First-principles data

| compound | method | distance to the nearest Cu atom (at the easiest hop's saddle) [Å] | height above the clean surface's outermost atom (at the easiest hop's saddle) [Å] | Bader charge (at the easiest hop's saddle) [e] | magnitude of its Hirshfeld spin moment (at the easiest hop's saddle) [μB] |
|---|---|---|---|---|---|
| a single Al adatom on Cu(100) | r²SCAN+rVV10 | 2.33 | 1.89 | 0.80 | 0.00 |